Calculated properties

1. ordered CaS0.25Se0.75 (space group P4/mmm): PET-OMAD-S (machine-learned potential) polycrystalline shear modulus in the Voigt-Reuss-Hill approximation 34.27 GPa, VRH Young's modulus 84.19 GPa, elastic constant C11 95.05 GPa, elastic constant C12 41.40 GPa, elastic constant C13 18.51 GPa, elastic constant C33 118.1 GPa
2. TiWC (space group I41md): optB86b-vdW V/N 12.5 Å³/atom